Computed values

Crystal, Case, Theory, Remark, ΔE_uptake of the ligand [eV]
"fluorinated bixbyite In₂O₃(111), F areal density 3.4 × 10¹⁴ cm⁻²", "reaction In(OCH3)* + F* + Si(CH3)3(OCH3)(g) → In(OCH3)2* + SiF(CH3)3(g) at a top In atom (originally bonded to 3 O and 3 F), A = 1.78 nm² per surface cell", r2SCAN+rVV10, not checked against measurements, -0.40
bare monoclinic ZrO2(-111), "reaction Zr(OiPr)2* + iPrOH(g) → Zr(OiPr)3* + H* (on O) at a top Zr atom (originally bonded to 6 O), 1.33 nm² cell", r2SCAN+rVV10, not checked against measurements; a state may be metastable; crowded by its periodic images, -0.61
CaF2(111), "reaction Ca* + F* + CH3OH(g) → Ca(OCH3)* + HF(g) at a top Ca atom (originally bonded to 7 F), 1.52 nm² cell", rev-vdW-DF2//r2SCAN+rVV10, not checked against measurements, 0.75
six-coordinate site of α-AlF₃(01-12), "reaction Al(C2H5)2* + F* + Zn(C2H5)2(g) → Al(C2H5)3* + ZnF(C2H5)(g) at a top Al atom (originally bonded to 6 F), A = 1.92 nm² per surface cell", rev-vdW-DF2//r2SCAN+rVV10, not checked against measurements; a state may be metastable, 1.69